GGA-PBEsol gives FeMnB (space group Ima2) a calculated band gap of 0.00 eV.

PW91 predicts that an atomically thin sheet of W2MoS5Se has a calculated band gap of 1.70 eV.

HSE06@PBE gives Cd2HgZnS4 (space group No. 156) (-0.8% biaxial strain in the (0001) plane) a calculated band gap of 1.57 eV.

GGA-PBEsol predicts that MnFe3 (space group No. 65) has a calculated band gap of 0.00 eV.

GW (G₀W₀@PBE) predicts that ReO3-type tungstia (+1.5% uniaxial strain along [111]) has a calculated band gap of 0.86 eV. In experiments on unstrained WO3 (phase not stated), the band gap is 2.8 eV (orthorhombic).

HSE06@PBE gives Bi6Te5Se (space group No. 156) (+2% uniaxial strain along [1-100], other dimensions held) (remark: doubtful: the gap is so narrow that the bands may be crossed or inverted) a calculated band gap of 0.09 eV.

GGA-PBE predicts that an atomically thin sheet of boron nitride (BN) has a calculated band gap of 4.67 eV.

WC gives antiperovskite Y3InC (+1.2% biaxial strain in the (110) plane) a calculated band gap of 0.00 eV.

GGA-PBEsol predicts that NaMgPO3 (space group No. 15) (on the lattice of NaMgBO3) has a calculated band gap of 0.00 eV.

GGA-PBE gives Pt3Zn3Sn2 (space group No. 6) (-0.8% uniaxial strain along [010]) a calculated band gap of 0.00 eV.

GGA-PBEsol predicts that IrRu3 (space group No. 65) (at 4 GPa) has a calculated band gap of 0.00 eV.

HSE gives In3P2As (space group I-4m2) (+0.8% biaxial strain in the (100) plane) a calculated band gap of 0.93 eV.

HSEsol predicts that YSc2InN4 (space group I-4m2) (-0.75% biaxial strain in the (001) plane) has a calculated band gap of 1.69 eV.

BLYP+D3 gives rock-salt magnesium monosulfide (space group No. 225) (+3% biaxial strain in the (001) plane, other dimensions held) a calculated band gap of 2.45 eV.

GGA-PBE gives Au4C2Ge (space group No. 160) (at 3 GPa) a calculated band gap of 0.00 eV.

GGA-PBE predicts that an atomically thin sheet of NbMoS4 (-0.75% uniaxial strain in its plane, at right angles to a shortest lattice vector) has a calculated band gap of 0.00 eV.